DFT results

At the HSE06 level, In3AlN3P (#156) shows a density of states within about 0.2 eV of the Fermi level of 0.065 states/eV per atom.
At the PBEsol level, Ir3Ni (#187) shows a density of states within about 0.2 eV of the Fermi level of 1.375 states/eV per atom and a mean Fermi velocity of 3.392 10⁵ m/s.
According to HSE06, a thin (100)-oriented layer of ScGeO (about 7 Å thick (on the ordered crystal's own axes), with Bi for the outermost Sc) has a density of states within about 0.2 eV of the Fermi level of 0.179 states/eV per atom.
According to r2SCAN+SOC, the MoB(100) surface (#141) (4.7 Å film) has a density of states within about 0.2 eV of the Fermi level of 0.668 states/eV per atom.
At the PBEsol level, a thin (010)-oriented layer of Y2NiGe (about 8 Å thick (on the ordered crystal's own axes), with Fe for the outermost Ni) shows a density of states within about 0.2 eV of the Fermi level of 0.869 states/eV per atom, a spin polarisation near the Fermi level of -38.62 % and a largest spin moment on one atom of 1.712 μB.
At the HISS level, the MoCoNi2Si5(100) surface (#119) (7.5 Å film) shows a density of states within about 0.2 eV of the Fermi level of 0.237 states/eV per atom.
According to GAM, the ScNiSn(100) surface (#62) (6.6 Å film) has a density of states within about 0.2 eV of the Fermi level of 0.703 states/eV per atom.
At the r2SCAN+SOC level, the BaRhCu2(11-20) surface (#160) (6.4 Å film) shows a density of states within about 0.2 eV of the Fermi level of 0.541 states/eV per atom.
At the HSE06 level, the LiCaSn(11-20) surface (#187) (4.9 Å film) shows a density of states within about 0.2 eV of the Fermi level of 0.317 states/eV per atom.
According to r2SCAN, the Ba4PtAg2(110) surface (#12) (9.0 Å film) has a density of states within about 0.2 eV of the Fermi level of 0.735 states/eV per atom.
According to HSE06, the LaRhGa(11-20) surface (#194) (8.7 Å film) has a density of states within about 0.2 eV of the Fermi level of 0.567 states/eV per atom.
According to r2SCAN+D3(BJ), Mo2SeTe3 (Pm) has a density of states within about 0.2 eV of the Fermi level of 0.245 states/eV per atom.
At the PBEsol level, the ScAl2(11-20) surface (#191) (13.4 Å film) shows a density of states within about 0.2 eV of the Fermi level of 0.508 states/eV per atom.
At the HSE06 level, Ti3TaCoAl5 (#99) shows a density of states within about 0.2 eV of the Fermi level of 0.522 states/eV per atom.
At the PBEsol level, the BaNiGe2(10-10) surface (#166) (11.7 Å film) shows a density of states within about 0.2 eV of the Fermi level of 0.466 states/eV per atom.
At the HSE06 level, the Rh4Ni3Ge(100) surface (#139) (7.6 Å film) shows a density of states within about 0.2 eV of the Fermi level of 0.264 states/eV per atom, a spin polarisation near the Fermi level of -5.66 % and a largest spin moment on one atom of 1.374 μB.
According to PBEsol, the Ba3Au3Ag2(110) surface (#63) (8.8 Å film) has a density of states within about 0.2 eV of the Fermi level of 0.594 states/eV per atom.
According to r2SCAN, the (0001) surface of Sc4Co2Au (R-3m) (14.2 Å film) has a density of states within about 0.2 eV of the Fermi level of 0.609 states/eV per atom.
At the PBEsol level, the BaScSn(100) surface (#129) (9.9 Å film) shows a density of states within about 0.2 eV of the Fermi level of 1.454 states/eV per atom.
According to HSE06, the Hf2Ge(100) surface (#140) (13.1 Å film) has a density of states within about 0.2 eV of the Fermi level of 0.417 states/eV per atom.
According to HSE06, TiTa2NbC4 (I-4m2) has a density of states within about 0.2 eV of the Fermi level of 0.273 states/eV per atom.
At the r2SCAN level, the (100) surface of CeRu2P2 (I4/mmm) (8.0 Å film) shows a density of states within about 0.2 eV of the Fermi level of 0.956 states/eV per atom.
According to r2SCAN+SOC, the SrAg2Zn(11-20) surface (#166) (4.5 Å film) has a density of states within about 0.2 eV of the Fermi level of 0.278 states/eV per atom.
According to rVV10+SOC, NbVB (#139) has a density of states within about 0.2 eV of the Fermi level of 0.482 states/eV per atom, a shear modulus (Hill average) of 130.8 GPa, a Young's modulus (Hill average) of 330.3 GPa, an elastic constant C11 of 350.5 GPa, an elastic constant C12 of 237.6 GPa and an elastic constant C13 of 101.2 GPa.
According to r2SCAN+rVV10, V9Ir (C2/m) has a density of states within about 0.2 eV of the Fermi level of 1.126 states/eV per atom.
At the HSE06 level, the BaCo2B2(100) surface (#139) (12.6 Å film) shows a density of states within about 0.2 eV of the Fermi level of 0.294 states/eV per atom.
According to rev-vdW-DF2, the Mg2Pt3Pd8(010) surface (#2) (11.8 Å film) has a density of states within about 0.2 eV of the Fermi level of 1.306 states/eV per atom.
At the r2SCAN level, the Sr2Ag(100) surface (#62) (8.8 Å film) shows a density of states within about 0.2 eV of the Fermi level of 0.776 states/eV per atom.
According to r2SCAN+SOC, the HfPtPd2(001) surface (#63) (4.6 Å film) has a density of states within about 0.2 eV of the Fermi level of 0.515 states/eV per atom.
At the HSE06 level, the CaPtGa(11-20) surface (#187) (10.7 Å film) shows a density of states within about 0.2 eV of the Fermi level of 0.461 states/eV per atom.
According to r2SCAN, a thin (110)-oriented layer of PdCu4Zn5 (about 8 Å thick, with Al for the outermost Zn) (remark: doubtful) has a density of states within about 0.2 eV of the Fermi level of 0.265 states/eV per atom.
At the PBEsol level, the PbNbF6(110) surface (#225) (9.4 Å film) (remark: doubtful: a missing or small moment may come from starting with too little spin, or none) shows a density of states within about 0.2 eV of the Fermi level of 1.339 states/eV per atom.